Simulation summary

When antifluorite Ir$_{2}$P is calculated with r2SCAN, the superconducting temperature at other mu star (0.10) is 0.00 K and the superconducting temperature at other mu star (0.16) is 0.00 K. We ran PBEsol with spin–orbit coupling on ordered Hf$_{0.25}$Ti$_{0.75}$N (Cmmm, no. 65) and found that its superconducting temperature at other mu star (0.10) is 12 K and its superconducting temperature at other mu star (0.16) is 6.5 K. We ran r2SCAN on Sr$_{3}$Ca$_{2}$Al$_{9}$ (R-3m, no. 166) and found that its superconducting temperature at other mu star (0.10) is 0.14 K and its superconducting temperature at other mu star (0.16) is 0.00 K. We ran PBEsol with spin–orbit coupling on SrPt$_{2}$ (Fd-3m, no. 227) and found that its superconducting temperature at other mu star (0.10) is 0.96 K and its superconducting temperature at other mu star (0.16) is 0.21 K. We ran PBEsol with spin–orbit coupling on Sc$_{2}$Ni$_{2}$Sn (P4/mbm, no. 127) and found that its superconducting temperature at other mu star (0.10) is 0.70 K and its superconducting temperature at other mu star (0.16) is 0.00 K. When SrRh$_{2}$As$_{2}$ (P2$_{1}$/c, no. 14) is calculated with PBEsol, the superconducting temperature at other mu star (0.10) is 0.00 K and the superconducting temperature at other mu star (0.16) is 0.00 K. When CaCuIn$_{2}$ (Cmcm, no. 63) is calculated with r2SCAN, the superconducting temperature at other mu star (0.10) is 0.00 K and the superconducting temperature at other mu star (0.16) is 0.00 K. We ran r2SCAN on D023 ZrAl$_{3}$ and found that its superconducting temperature at other mu star (0.10) is 0.00 K and its superconducting temperature at other mu star (0.16) is 0.00 K. We ran r2SCAN on eta-AuSn4 (Ccce) and found that its superconducting temperature at other mu star (0.10) is 4.0 K and its superconducting temperature at other mu star (0.16) is 2.4 K. We ran r2SCAN on Ti4GeC3 (P63/mmc) and found that its superconducting temperature at other mu star (0.10) is 0.14 K and its superconducting temperature at other mu star (0.16) is 0.00 K. When YCuGe (P63/mmc) is calculated with r2SCAN, the superconducting temperature at other mu star (0.10) is 0.17 K and the superconducting temperature at other mu star (0.16) is 0.00 K. When Zr$_{2}$PdCu$_{3}$In$_{2}$ (P-4m2, no. 115) is calculated with r2SCAN, the superconducting temperature at other mu star (0.10) is 0.00 K and the superconducting temperature at other mu star (0.16) is 0.00 K. When ZrTe4 (P4/mcc) is calculated with r2SCAN, the superconducting temperature at other mu star (0.10) is 0.00 K and the superconducting temperature at other mu star (0.16) is 0.00 K. When Hf$_{3}$Cu$_{4}$Ge$_{2}$ (P-62m, no. 189) is calculated with PBEsol with spin–orbit coupling, the superconducting temperature at other mu star (0.10) is 0.00 K and the superconducting temperature at other mu star (0.16) is 0.00 K. When Ca$_{3}$PtAl$_{3}$Ge$_{2}$ (P-62m, no. 189) is calculated with r2SCAN, the superconducting temperature at other mu star (0.10) is 0.00 K and the superconducting temperature at other mu star (0.16) is 0.00 K. When Nb$_{3}$Ru$_{4}$Cu (I4/mmm, no. 139) is calculated with r2SCAN, the superconducting temperature at other mu star (0.10) is 2.4 K and the superconducting temperature at other mu star (0.16) is 0.70 K. We ran r2SCAN on LaAuIn (P-62m) and found that its superconducting temperature at other mu star (0.10) is 0.00 K and its superconducting temperature at other mu star (0.16) is 0.00 K. We ran PBEsol with spin–orbit coupling on YPt$_{2}$In (P6$_{3}$/mmc, no. 194) and found that its superconducting temperature at other mu star (0.10) is 0.68 K and its superconducting temperature at other mu star (0.16) is 0.12 K. We ran r2SCAN on CaLaCuSi$_{3}$ (Fmmm, no. 69) and found that its superconducting temperature at other mu star (0.10) is 1.0 K and its superconducting temperature at other mu star (0.16) is 0.15 K. When ordered Hf$_{0.5}$Ti$_{0.5}$N (R-3m, no. 166) is calculated with PBEsol with spin–orbit coupling, the superconducting temperature at other mu star (0.10) is 11 K and the superconducting temperature at other mu star (0.16) is 5.4 K. We ran r2SCAN on ThCu$_{2}$ (P6/mmm, no. 191) and found that its superconducting temperature at other mu star (0.10) is 1.0 K and its superconducting temperature at other mu star (0.16) is 0.28 K. When ordered Ta$_{0.8}$Nb$_{0.2}$ (I4/m, no. 87) is calculated with PBEsol with spin–orbit coupling, the superconducting temperature at other mu star (0.10) is 11 K and the superconducting temperature at other mu star (0.16) is 7.2 K. We ran r2SCAN on YNiC (P4$_{2}$/mmc, no. 131) and found that its superconducting temperature at other mu star (0.10) is 0.00 K and its superconducting temperature at other mu star (0.16) is 0.00 K. We ran r2SCAN on YAg2 (I4/mmm) and found that its superconducting temperature at other mu star (0.10) is 0.00 K and its superconducting temperature at other mu star (0.16) is 0.00 K. When δ′-NbN (P6$_{3}$/mmc, no. 194) is calculated with r2SCAN, the superconducting temperature at other mu star (0.10) is 0.00 K and the superconducting temperature at other mu star (0.16) is 0.00 K. When Hf4AlSnC2 (P-6m2) is calculated with r2SCAN, the superconducting temperature at other mu star (0.10) is 0.00 K and the superconducting temperature at other mu star (0.16) is 0.00 K. We ran r2SCAN on Zr$_{2}$N (P4$_{2}$/mnm, no. 136) and found that its superconducting temperature at other mu star (0.10) is 1.2 K and its superconducting temperature at other mu star (0.16) is 0.17 K. We ran r2SCAN on Ca$_{2}$Pt$_{3}$CuSi$_{4}$ (P-4m2, no. 115) and found that its superconducting temperature at other mu star (0.10) is 2.1 K and its superconducting temperature at other mu star (0.16) is 0.78 K. When La$_{3}$Pd$_{4}$Si$_{4}$ (Immm, no. 71) is calculated with r2SCAN, the superconducting temperature at other mu star (0.10) is 5.4 K and the superconducting temperature at other mu star (0.16) is 2.9 K. We ran PBEsol with spin–orbit coupling on Co3SnGe2 (P6/mmm) and found that its superconducting temperature at other mu star (0.10) is 0.00 K and its superconducting temperature at other mu star (0.16) is 0.00 K. We ran r2SCAN on Hf$_{2}$Nb$_{2}$Zn (I4/mmm, no. 139) and found that its superconducting temperature at other mu star (0.10) is 8.7 K and its superconducting temperature at other mu star (0.16) is 5.4 K. When Ag$_{2}$Au$_{3}$ (I4/mmm, no. 139) is calculated with r2SCAN, the superconducting temperature at other mu star (0.10) is 0.00 K and the superconducting temperature at other mu star (0.16) is 0.00 K.